First-principles data

- monoclinic Tl5Br4I [C2/m]: GGA-PBEsol (remark: doubtful) me* 0.28 m_e
- Cu4Hf2Se5S [Pm]: r²SCAN me* 0.79 m_e
- RbKMg2BiSb [Aem2]: r²SCAN me* 0.13 m_e
- orthorhombic TeO2 [Ima2], under +3% shear between [001] and [100]: r²SCAN me* 0.55 m_e
- trigonal Al6Se5S [P3m1]: LDA me* 0.48 m_e
- cubic Cs2SiF6 [Fm-3m], lattice parameters set to Cs2RuF6 values: r²SCAN me* 0.52 m_e
- monoclinic CsAgAu2Se2 [C2/c]: r²SCAN (remark: doubtful) me* 0.41 m_e
- rhombohedral InBiSe2 [R3m]: TASK me* 0.27 m_e
- monoclinic HgAlInSe2Te2 [C2]: HSE06 me* 0.16 m_e
- MgVO3 [Cmcm], -3% biaxial strain in the (010) plane: GGA-PBEsol (remark: doubtful) me* 2.34 m_e
- GeSe2 [P41212], +1.5% shear strain between [100] and [001]: r²SCAN me* 0.57 m_e
- triclinic C32H34N2O2S2 [P-1], at 3 GPa: r2SCAN+D3(BJ) (remark: doubtful) me* 1.75 m_e
- tetragonal YVSe4 [I41/a]: revTPSS me* 1.35 m_e
- tetragonal CsHBr2 [I4/mcm]: SG4 me* 0.36 m_e
- bromoform (CHBr3) [P63], at 4 GPa: mBEEF me* 1.99 m_e
- monoclinic In3Ga4P6As [Cm], (100) in-plane biaxial strain of -1.5%: r²SCAN me* 0.10 m_e
- C4Cl3CoO4Si [R3]: HISS me* 4.11 m_e
- tetragonal AlBN2 [P-4m2], (110) in-plane biaxial strain of +1.5%: WC me* 0.41 m_e
- cubic Ag2HfSO6 [Fm-3m], at 7.5 GPa: r²SCAN me* 0.34 m_e
- rhombohedral SrLa2TiO6 [R-3], lattice parameters set to SrLa2SnO6 values: r²SCAN me* 2.07 m_e
- triclinic Pb3HgS4 [P1]: SCAN me* 0.29 m_e
- BaZrPb2O6 [P4mm]: optPBE-vdW me* 0.21 m_e
- orthorhombic C4H3F2N [Pbca], at 2 GPa: vdW-DF3-opt1 me* 0.65 m_e
- Cs2UO2Cl4 [C2/m], +0.75% biaxial strain in the (001) plane: HSE06 (remark: doubtful) me* 7.74 m_e
- trigonal MgCd3Zn2S6 [P3m1], lattice parameters set to MgCd3Zn2Se6 values: HSE06 me* 0.18 m_e
- PbCd2ZnSe4 [Cm]: GGA-PBEsol (remark: doubtful: the gap is so narrow that the bands may be inverted) me* 0.18 m_e
- triclinic C18H12N4 [P-1], at 0.5 GPa: rVV10 me* 1.12 m_e
- triclinic Al5GaN5As [P1]: r2SCAN+D4+SOC me* 0.27 m_e
- C4H5N3O2 [P1], at 4 GPa: EV93 (remark: doubtful) me* 2.77 m_e
- orthorhombic InTaO4 [Cmcm], (001) in-plane biaxial strain of -0.8%: GGA-PBEsol me* 0.57 m_e
- triclinic C6H14F2N2O10Sn2 [P-1]: rev-vdW-DF2 (remark: doubtful) me* 3.29 m_e
- rhombohedral YAgSe2 [R-3m]: r²SCAN me* 0.81 m_e